First-principles data

Ta6 cluster adsorbed on monolayer MoSe₂ (lowest-energy flat-lying configuration) was studied in r²SCAN+rVV10 (remark: the flat form isn't level), where its shortest intracluster Ta–Ta distance equals 2.44 Å, its min. distance to a surface selenium atom equals 2.47 Å, its net Bader charge of the cluster equals 2.40 e, its cluster-projected net spin moment, Hirshfeld scheme equals 2.8 μ_B and its cluster–support adhesion energy, E_adh (gas-phase cluster fixed in the adsorbed geometry as reference, positive for binding) equals 6.83 eV.